According to DFT (PBEsol), Mg2BaP2O8 (R-3) has a harmonic mean of the directional hole effective masses of 2.064 m_e, an isotropic shear modulus μ (Hill approximation) of 52.02 GPa, an E_Hill of 126.1 GPa, an elastic stiffness coefficient c11 of 206.6 GPa and an elastic stiffness coefficient c12 of 64.20 GPa.
According to DFT (PBEsol), Ba4SbTe2Cl (I4/mmm) has a harmonic mean of the directional hole effective masses of 0.308 m_e, an isotropic shear modulus μ (Hill approximation) of 16.60 GPa, an E_Hill of 41.80 GPa, an elastic stiffness coefficient c11 of 76.04 GPa, an elastic stiffness coefficient c12 of 8.05 GPa and an elastic stiffness coefficient c13 of 8.15 GPa.
At the TASK level, CaTlSbI4Br2 (C2) shows a harmonic mean of the directional hole effective masses of 1.625 m_e.
According to r2SCAN meta-GGA, MgSnPb2Se4 (Pm) has a harmonic mean of the directional hole effective masses of 0.499 m_e.